Simulation summary

We ran MACE-MPA-0 (machine-learned potential) on a neutral Si vacancy defect (site 2 of 2) in AlSi2TaO8 (#119) (24-atom cell, from the pure elements) and found that its formation energy is 11.04 eV.